Simulation summary

[r2SCAN] Sr3Rh2Cu in R-3c, V_Sr (q = 0) defect, 24-atom supercell: density of states within about 0.4 eV of the Fermi level = 0.535 states/eV per atom